First-principles data

* tetragonal LaTlTe4 (P4/nbm, no. 125): strained cells' stresses (r²SCAN+rVV10) longitudinal modulus C_L as entered in AMSET 57 GPa
* rhombohedral ScY3O6 (R3, no. 146), temperature: 600, bands: hse06, carriers: holes, doping: 19: strained cells' stresses (r²SCAN+rVV10) longitudinal modulus C_L as entered in AMSET 251 GPa
* tetragonal ZrGeO4 (I4_1/a, no. 88): strained cells' stresses (r²SCAN) longitudinal modulus C_L as entered in AMSET 358 GPa
* tetragonal MgCu2GeSe4 (I-42m, no. 121): strained cells' stresses (r²SCAN+rVV10) longitudinal modulus C_L as entered in AMSET 99 GPa
* calcite-type InBO3: strained cells' stresses (r²SCAN) longitudinal modulus C_L as entered in AMSET 278 GPa
* Bi3W2SbO12 (P1): strained cells' stresses (r²SCAN) longitudinal modulus C_L as entered in AMSET 114 GPa
* Na2AgP (Cmcm): strained cells' stresses (r²SCAN) longitudinal modulus C_L as entered in AMSET 60 GPa
* triclinic TeSe3O (P1, no. 1): strained cells' stresses (r²SCAN+rVV10) longitudinal modulus C_L as entered in AMSET 29 GPa
* tetragonal Ga2SbSe4 (P4/nnc, no. 126), temperature: 900, bands: hse06, carriers: holes, doping: 19: strained cells' stresses (r²SCAN+rVV10) longitudinal modulus C_L as entered in AMSET 56 GPa
* tetragonal VLaO4: strained cells' stresses (r²SCAN) longitudinal modulus C_L as entered in AMSET 162 GPa
* monoclinic In5CsS8 (C2/m, no. 12): strained cells' stresses (r²SCAN+rVV10) longitudinal modulus C_L as entered in AMSET 72 GPa
* tetragonal GaBe2CuTe4 (I-4, no. 82), temperature: 600, bands: hse06, carriers: holes, doping: 19: strained cells' stresses (r²SCAN) longitudinal modulus C_L as entered in AMSET 104 GPa